* Ca3Ag2Sn (P4/mmm): DFT-r2SCAN unscreened plasma energy of free electrons 5.61 eV, least unscreened plasma energy over polarisations 4.12 eV, lowest plasmon 10.92 eV, plasmonic quality −ε1/ε2 at 633 nm 0.87, sunlight absorbed by an opaque piece 32 %, daylight through a 10 nm film 45 %
* TaPt12Sn3 (P4/mmm): DFT-r2SCAN unscreened plasma energy of free electrons 2.26 eV, least unscreened plasma energy over polarisations 1.76 eV, lowest plasmon 22.85 eV, sunlight absorbed by an opaque piece 44 %, daylight through a 10 nm film 11 %, width of hyperbolic range 0.00 eV
* AlRhHf (P-62m): DFT-r2SCAN unscreened plasma energy of free electrons 3.46 eV, least unscreened plasma energy over polarisations 2.55 eV, lowest plasmon 17.65 eV, sunlight absorbed by an opaque piece 46 %, daylight through a 10 nm film 19 %, width of hyperbolic range 0.00 eV
* InRh8Ca3 (R3m): DFT-r2SCAN unscreened plasma energy of free electrons 4.19 eV, least unscreened plasma energy over polarisations 3.99 eV, lowest plasmon 10.03 eV, plasmonic quality −ε1/ε2 at 633 nm 0.61, sunlight absorbed by an opaque piece 30 %, daylight through a 10 nm film 21 %
* ZrMn3B2 (P6/mmm): DFT-r2SCAN unscreened plasma energy of free electrons 3.95 eV, least unscreened plasma energy over polarisations 2.99 eV, lowest plasmon 20.36 eV, sunlight absorbed by an opaque piece 44 %, daylight through a 10 nm film 23 %, width of hyperbolic range 0.00 eV
* Mo5W2Nb5 (C2/m): DFT-r2SCAN unscreened plasma energy of free electrons 6.81 eV, least unscreened plasma energy over polarisations 6.67 eV, lowest plasmon 10.88 eV, plasmonic quality −ε1/ε2 at 633 nm 0.11, sunlight absorbed by an opaque piece 32 %, daylight through a 10 nm film 16 %
* Al5Rh2Y (Immm): DFT-r2SCAN unscreened plasma energy of free electrons 4.89 eV, least unscreened plasma energy over polarisations 4.22 eV, lowest plasmon 16.22 eV, plasmonic quality −ε1/ε2 at 633 nm 0.24, sunlight absorbed by an opaque piece 37 %, daylight through a 10 nm film 25 %
* SrAu3Sb (Cmcm): r2SCAN+rVV10 unscreened plasma energy of free electrons 2.98 eV, least unscreened plasma energy over polarisations 2.87 eV, lowest plasmon 10.94 eV, plasmonic quality −ε1/ε2 at 633 nm 0.51, sunlight absorbed by an opaque piece 39 %, daylight through a 10 nm film 35 %
* NbNi4Zn5 (P4/mmm): DFT-r2SCAN unscreened plasma energy of free electrons 4.56 eV, least unscreened plasma energy over polarisations 3.97 eV, lowest plasmon 15.40 eV, plasmonic quality −ε1/ε2 at 633 nm 0.46, sunlight absorbed by an opaque piece 37 %, daylight through a 10 nm film 34 %
* Al4Au3Sr2Ge (P-4m2): DFT-r2SCAN unscreened plasma energy of free electrons 4.88 eV, least unscreened plasma energy over polarisations 3.02 eV, lowest plasmon 12.57 eV, plasmonic quality −ε1/ε2 at 633 nm 0.50, sunlight absorbed by an opaque piece 34 %, daylight through a 10 nm film 31 %
* In4IrNiY2 (Amm2): DFT-r2SCAN unscreened plasma energy of free electrons 3.80 eV, least unscreened plasma energy over polarisations 3.29 eV, lowest plasmon 12.76 eV, sunlight absorbed by an opaque piece 45 %, daylight through a 10 nm film 26 %, width of hyperbolic range 0.00 eV
* AlNb2Zr (P4/mmm): DFT-r2SCAN unscreened plasma energy of free electrons 4.38 eV, least unscreened plasma energy over polarisations 3.88 eV, lowest plasmon 17.91 eV, plasmonic quality −ε1/ε2 at 633 nm 0.00, sunlight absorbed by an opaque piece 38 %, daylight through a 10 nm film 16 %
* Sn6Cu3Y2 (I4mm): DFT-r2SCAN unscreened plasma energy of free electrons 4.29 eV, least unscreened plasma energy over polarisations 3.17 eV, lowest plasmon 13.59 eV, plasmonic quality −ε1/ε2 at 633 nm 0.35, sunlight absorbed by an opaque piece 35 %, daylight through a 10 nm film 22 %
* MoV3B4 (Pmm2): DFT-r2SCAN unscreened plasma energy of free electrons 4.70 eV, least unscreened plasma energy over polarisations 3.93 eV, plasmonic quality −ε1/ε2 at 633 nm 0.06, sunlight absorbed by an opaque piece 42 %, daylight through a 10 nm film 24 %, width of hyperbolic range 0.00 eV
* Zn7Ni5Ca (Imm2): DFT-r2SCAN unscreened plasma energy of free electrons 4.48 eV, least unscreened plasma energy over polarisations 3.00 eV, lowest plasmon 12.83 eV, plasmonic quality −ε1/ε2 at 633 nm 0.42, sunlight absorbed by an opaque piece 34 %, daylight through a 10 nm film 27 %
* CoTa2B2 (Immm): DFT-r2SCAN unscreened plasma energy of free electrons 3.09 eV, lowest plasmon 23.12 eV, sunlight absorbed by an opaque piece 43 %, daylight through a 10 nm film 27 %, mean interband ε2 from 800 to 2500 nm 51
* SnAlAu4Cu2 (R-3m): DFT-r2SCAN unscreened plasma energy of free electrons 7.47 eV, lowest plasmon 12.33 eV, plasmonic quality −ε1/ε2 at 633 nm 0.74, sunlight absorbed by an opaque piece 26 %, daylight through a 10 nm film 23 %, width of hyperbolic range 0.00 eV
* SmZn2 (Imma): DFT-r2SCAN unscreened plasma energy of free electrons 3.92 eV, least unscreened plasma energy over polarisations 3.42 eV, lowest plasmon 12.88 eV, plasmonic quality −ε1/ε2 at 633 nm 0.36, sunlight absorbed by an opaque piece 41 %, daylight through a 10 nm film 33 %
* RhCaB (P4/nmm): r2SCAN+rVV10 unscreened plasma energy of free electrons 1.87 eV, least unscreened plasma energy over polarisations 1.57 eV, lowest plasmon 9.59 eV, plasmonic quality −ε1/ε2 at 633 nm 0.18, sunlight absorbed by an opaque piece 48 %, daylight through a 10 nm film 45 %
* Sn2AgBa (Cmcm): DFT-r2SCAN unscreened plasma energy of free electrons 4.18 eV, least unscreened plasma energy over polarisations 1.86 eV, lowest plasmon 10.71 eV, sunlight absorbed by an opaque piece 47 %, daylight through a 10 nm film 32 %, width of hyperbolic range 0.00 eV
* Mg8NiIn5 (I-4): DFT-r2SCAN unscreened plasma energy of free electrons 4.04 eV, least unscreened plasma energy over polarisations 3.68 eV, lowest plasmon 11.27 eV, plasmonic quality −ε1/ε2 at 633 nm 1.3, sunlight absorbed by an opaque piece 18 %, daylight through a 10 nm film 17 %
* Zn2Ag2F7 (Fd-3m): DFT-r2SCAN unscreened plasma energy of free electrons 0.49 eV, lowest plasmon 0.88 eV, width of clear window above plasmon 1.47 eV, sunlight absorbed by an opaque piece 91 %, daylight through a 10 nm film 92 %, mean interband ε2 from 800 to 2500 nm 0.88
* Cu2YCaGe2 (P-3m1): DFT-r2SCAN unscreened plasma energy of free electrons 3.59 eV, least unscreened plasma energy over polarisations 1.49 eV, lowest plasmon 2.91 eV, width of clear window above plasmon 0.00 eV, plasmonic quality −ε1/ε2 at 633 nm 0.47, sunlight absorbed by an opaque piece 43 %
* Cu5Rh5B2 (F-43m): DFT-r2SCAN unscreened plasma energy of free electrons 1.66 eV, lowest plasmon 21.26 eV, plasmonic quality −ε1/ε2 at 633 nm 0.25, sunlight absorbed by an opaque piece 35 %, daylight through a 10 nm film 19 %, mean interband ε2 from 800 to 2500 nm 62
* Al6YSr (Pmm2): DFT-r2SCAN unscreened plasma energy of free electrons 4.01 eV, least unscreened plasma energy over polarisations 3.18 eV, lowest plasmon 13.44 eV, plasmonic quality −ε1/ε2 at 633 nm 0.24, sunlight absorbed by an opaque piece 35 %, daylight through a 10 nm film 16 %
* PtZnGe (P4/nmm): DFT-r2SCAN unscreened plasma energy of free electrons 6.05 eV, least unscreened plasma energy over polarisations 4.54 eV, lowest plasmon 17.36 eV, plasmonic quality −ε1/ε2 at 633 nm 0.43, sunlight absorbed by an opaque piece 33 %, daylight through a 10 nm film 27 %
* Cu6PdSr2Si (R-3m): DFT-r2SCAN unscreened plasma energy of free electrons 3.78 eV, least unscreened plasma energy over polarisations 2.72 eV, lowest plasmon 9.64 eV, plasmonic quality −ε1/ε2 at 633 nm 0.53, sunlight absorbed by an opaque piece 39 %, daylight through a 10 nm film 32 %
* PtPdCuSe4 (Imma): DFT-r2SCAN unscreened plasma energy of free electrons 2.85 eV, least unscreened plasma energy over polarisations 2.74 eV, lowest plasmon 19.14 eV, sunlight absorbed by an opaque piece 51 %, daylight through a 10 nm film 24 %, width of hyperbolic range 0.00 eV
* Zn5Pt6Mg (Immm): DFT-r2SCAN unscreened plasma energy of free electrons 7.04 eV, least unscreened plasma energy over polarisations 6.15 eV, lowest plasmon 16.28 eV, plasmonic quality −ε1/ε2 at 633 nm 0.39, sunlight absorbed by an opaque piece 34 %, daylight through a 10 nm film 30 %
* Au2PdBa8N (Cmmm): DFT-r2SCAN unscreened plasma energy of free electrons 1.56 eV, least unscreened plasma energy over polarisations 1.50 eV, lowest plasmon 7.57 eV, plasmonic quality −ε1/ε2 at 633 nm 0.39, sunlight absorbed by an opaque piece 52 %, daylight through a 10 nm film 56 %
* Ga3Pd4Sr2Ge (P-4m2): DFT-r2SCAN unscreened plasma energy of free electrons 4.65 eV, least unscreened plasma energy over polarisations 3.17 eV, lowest plasmon 11.83 eV, plasmonic quality −ε1/ε2 at 633 nm 1.3, sunlight absorbed by an opaque piece 28 %, daylight through a 10 nm film 41 %
* InRu2P (Pmmn): DFT-r2SCAN unscreened plasma energy of free electrons 3.67 eV, least unscreened plasma energy over polarisations 2.84 eV, lowest plasmon 19.70 eV, sunlight absorbed by an opaque piece 52 %, daylight through a 10 nm film 33 %, width of hyperbolic range 0.00 eV